We ran HSE06 at r2SCAN's lattice on the phosphorus–oxygen complex (P_{Si}–O_{i}) in β-Si3N4 (Cs-symmetric defect, net charge -1) and found that its bond length r(O–P) in the defect centre is 1.486 Å.